First-principles data

compound  symmetry  system  theory  result
PdS2O7  Cmcm  -  DD-r2SCANH with spin-orbit coupling  theoretical band gap 4.59 eV
AgPtAuO2  P3m1  -  r2SCAN meta-GGA  formation energy -0.20 eV per atom
rhombohedral CuPt4Sb3  R-3m, #166  -  r2SCAN+rVV10  formation energy -0.35 eV per atom
orthorhombic Cd3S2Se  Cmc21, #36  -  r2SCAN+rVV10  density 5.09 g/cm³; energy above competing phases 2 meV/atom; cohesive energy 2.91 eV/atom
triclinic AlF7Se  P1, #1  no spin  r2SCAN meta-GGA  volume 15.4 Å³ per atom
monoclinic N5NbNiTi2  C2/m, #12  -  r2SCAN meta-GGA  density 6.03 g/cm³; energy above competing phases 101 meV/atom; cohesive energy 6.04 eV/atom; states at Fermi level 0.20 per eV per atom
cubic AlFe4GeO8(210) surface  P213, #198  -  r2SCAN meta-GGA  surface energy 1.04 J/m²
monoclinic yttrium disulfide  P21/c, #14  -  r2SCAN meta-GGA  volume 23.1 Å³ per atom
trigonal BaS2Sn2  P-3m1, #164  -  r2SCAN+rVV10  net magnetic moment 0.00 μB per atom
rhombohedral Ag3O3Sb  R-3, #148  -  r2SCAN+rVV10  density 7.79 g/cm³; energy above competing phases 19 meV/atom; cohesive energy 3.81 eV/atom; states at Fermi level 0.08 per eV per atom
ZnAl2TaS6  P-1  -  r2SCAN+rVV10  theoretical band gap 0.60 eV
monoclinic AgCuO2Pd  P2, #3  -  r2SCAN meta-GGA  density 7.74 g/cm³; energy above competing phases 146 meV/atom; cohesive energy 3.73 eV/atom